| formula | space group | case | theory | result |
|---|---|---|---|---|
| CsPdUS3 | Cmcm | - | r2SCAN+rVV10 | U spin moment magnitude (with SOC) 1.27 μB |
| ordered Hg₀.₅Cd₀.₂₅Zn₀.₂₅S | I4̄2m | - | r²SCAN | bulk modulus divided by modulus of rigidity 3.36; longitudinal speed of sound 3.81 km/s; transverse wave speed cT 1.76 km/s; mean sound velocity vm 1.98 km/s; T_Debye 205 K; minimum lattice thermal conductivity 0.49 W/(m K) |
| RbGa(SeO₄)₂ | P3̄ | - | r2SCAN + SOC | spin-orbit-induced spin splitting in the valence band 0.00 meV; spin-splitting coefficient αVB 0.00 eV Å; conduction-electron spin splitting 0.00 meV; linear spin-splitting coefficient of the conduction band 0.00 eV Å |
| RbAuI₂Br | C2/m | - | r2SCAN+rVV10 | cell volume per atom 36.9 Å^3/atom |
| C2H18N8O8P2 | P-1 | - | HSE06 | calculated energy band gap 6.73 eV |
| YAuIn₅ | P4/mmm | - | r²SCAN | optical absorption per unit volume of a small spherical particle in water between 400 and 700 nm 12 μm²/μm³; optical absorption per unit volume of a small spherical particle in water between 700 and 1350 nm 3.7 μm²/μm³ |
| LaYS₂ | R3m | - | r²SCAN | NN Y–S separation 2.71 angstrom; NN La–S separation 2.91 angstrom |
| TlAg2CrF8 | P2/m | - | r2SCAN+U shifted to the HSE06 gap | refractive index for 589 nm light polarised at an angle of 43° to the a-axis 1.71; refractive index nb at 589 nm 1.84; 589 nm refractive index for polarization 45° off the c-axis 2.05 |
| YTeO₃(NO₃) | Cmce | - | r2SCAN+rVV10 | zz component of the Te electric-field-gradient tensor in its principal axis system -50.7 ×10²¹ V/m²; η of the EFG at Te 0.31 |
| Sr₉Sb₃N₂ | P3̄m1 | 121Sb Mössbauer spectrum | r2SCAN+rVV10 | ⟨δ⟩ relative to InSb 1.42 mm/s |
| Ca₄Bi₆O₁₃ | Amm2 | - | r²SCAN | electron density-of-states effective mass 1.7 mₑ; effective DOS Nc (T = 300 K) 5.7e+19 per cm³; gap to the next-higher conduction band 0.45 eV; effective mass of holes 1.4 mₑ; effective hole mass for density of states calculations 1.5 mₑ; effective DOS Nv (T = 300 K) 4.6e+19 per cm³ |
| FeAu5 | C2/m | - | r²SCAN | Fe spin moment magnitude (with SOC) 3.35 μB |
| Ba₂CuRuO₆ | I4/mmm | - | r²SCAN | G 60.3 GPa; E 156 GPa; Poisson's ratio 0.29; calculated density 6.77 g/cc; bulk modulus B 118 GPa; elastic anisotropy (universal index) 0.75 |
| ordered K₁.₅Li₀.₅PuSe₃ | C2/m | - | r2SCAN+rVV10 | electron density-of-states effective mass 8.6 mₑ; effective DOS Nc (T = 300 K) 6.3e+20 per cm³; energy separation to the next conduction band of the same spin 0.01 eV; separation between the spin-up and spin-down conduction band minima 1.63 eV; effective mass of holes 8.6 mₑ; effective hole mass for density of states calculations 7.8 mₑ |
| Hf₃Zr₃MnSn₂ | P6̄2m | - | r²SCAN | resistivity–mean free path product along the worst axis 46.6 ×10⁻¹⁶ Ω m² |
| CoMn2Ti2S8 | C2/m | - | r²SCAN | fractional change in magnetic moment per fractional change in volume 0.33; bulk modulus B 61.2 GPa |